Computed values

AlIn4P4As (Imm2, No. 44), indium-site zinc (Zn_In) (site 3 of 4), 1 out of 12 by HLE16 -> theoretical largest gap near EF 1.344 eV, theoretical ε(lowest unoccupied) − ε(highest occupied) 0.000 eV
Sr3Sn2O7 (Cmcm) by r²SCAN -> ΔHf -2.6 eV per atom
MoCu2Se4 (I-42m, No. 121), neutral molybdenum vacancy (V_Mo), 35 atoms per supercell, pure elements as reference by rVV10 -> formation energy 3.2 eV
InAgZr2(110) (P4/mmm, No. 123), 4.4 Å slab by PBEsol -> E_vac − EF 4.0 eV
Mg5GaSn (P4/mmm), neutral Mg vacancy (14-fold site), 28-atom cell, from the pure elements by r²SCAN -> formation energy -0.1 eV
Ni2Ga2Al (P-3m1) by r²SCAN -> lattice parameter a 4.015 Å, c-axis length 4.837 Å, density 6.981 g/cm3, average nearest-neighbor distance 2.414 Å, smallest interatomic separation 2.413 Å
IrPt3Sc2Ge4 (C222, No. 21), germanium-site aluminum (Al_Ge) (site 1 of 3), 1 out of 12 by MACE-MPA-0 (machine-learned potential) -> substitutional energy -1.0 eV
AuCrSe4 (P2/m, No. 10), chromium-site molybdenum (Mo_Cr), 1 out of 4 by PBEsol -> average DOS within approximately ±0.4 eV of the Fermi level 0.348 states/eV per atom, degree of spin polarisation around EF 0.84 %, net magnetic moment of the simulation cell (spin only) 1.97 Bohr magnetons, max. atomic spin moment ms 2.673 Bohr magnetons
AlLiKCsH6 (F-43m, No. 216) by PBEsol -> ΔHf -0.3 eV per atom
AlSc4YN6 (C2/m, No. 12) by HISS (remark: doubtful) -> electron band mass 0.31 m0
Al5PAsSb3 (Imm2), (010) surface, 4.2 Å film by HSE12 -> theoretical bandgap 2.0 eV
H4CoO2Br2 (C2/m, No. 12), neutral copper in an interstitial position (Cu_i), 27-atom supercell by HSE06 (remark: doubtful) -> theoretical largest gap near EF 1.176 eV
MgCdZnSe3 (P63mc), (10-10) surface, 10.8 Å film by PBEsol -> E_vac − E_VBM 5.7 eV
CoTiP (Pnma, No. 62) by PET-OMat-S (machine-learned potential) -> volume per atom 12 Å³/atom
Pt5W(10-10) (R32, No. 155), 4.2 Å slab by HSE06 (remark: doubtful: it includes the strain energy of another functional's geometry) -> surface energy γ 2.1 J/m2
Sr2NH (R-3m, No. 166), neutral strontium vacancy (V_Sr), 28-atom supercell by r2SCAN+rVV10 -> theoretical largest gap near EF 1.560 eV, theoretical ε(lowest unoccupied) − ε(highest occupied) 0.561 eV